Computed values

formula; method; d(SFE)/dc [mJ/m² per at.%]; stacking-fault formation energy per unit area in the pure metal [mJ/m²]; volume change per dissolved impurity atom [Å³]
lithium in copper; r2SCAN; -1.02; 51.1; 0.374